Calculated properties

- Sc-Cr-Ir compound Sc<sub>6</sub>CrIr<sub>5</sub> (Immm), at p = 3 GPa: r²SCAN cell length a 4.537 Å, b-axis length 6.455 Å, c lattice constant 13.64 Å, mass per unit volume 10.66 g/cm³, average nearest-neighbour interatomic distance 2.769 Å, minimum first-shell distance around Ir 2.758 Å